DFT results

AgHgVO4 (C2/c)
functional: derived from HSE06, and from the study of doping limits (r2SCAN, against HSE06's band edges)
Fermi energy range ΔEF between the two doping limits: 0.62 eV

ZnGa2Se2S2 (C2)
functional: derived from HSE06, and from the study of doping limits (r2SCAN+rVV10, against HSE06's band edges)
Fermi energy range ΔEF between the two doping limits: 0.89 eV